Calculated properties

r²SCAN+rVV10 run on N5 Nb2 Si2 Zr1 (R3m) finished: theoretical E_g = 0.00 eV
r²SCAN run on SnSi2Ge3 (Imm2) finished: average volume per atom = 23.5 A^3/atom
MACE-MPA-0 (machine-learned potential) run on La1 Pb3 (Pm-3m) finished: isotropic shear modulus μ (Hill approximation) = 19.54 GPa, VRH Young's modulus = 51.86 GPa, single-crystal elastic constant C11 = 66.75 GPa, single-crystal elastic constant C12 = 41.49 GPa, single-crystal elastic constant C44 = 26.18 GPa, Hill-averaged Poisson ratio = 0.327
r²SCAN run on PZT 50/50 (I4/m) finished: enthalpy of formation = -2.65 eV atom⁻¹